| crystal | symmetry | case | method | calculated band gap [eV] | expt. |
|---|---|---|---|---|---|
| FeCoF4 | Cmmm | ε = -2.4% along [010], all other strain components zero | SCAN | 0.2 | - |
| ordered Ta0.8Nb0.2N | Amm2 | (001) biaxial strain, ε = -1% | PBEsol | 0.0 | - |
| MgNi2O3 | P-3m1 | - | PBEsol0 | 4.7 | - |
| α-aluminium oxide | R-3c | - | vdW-DF | 5.9 | band gap = 8.7 eV (hR10, ceramic, >99% purity) |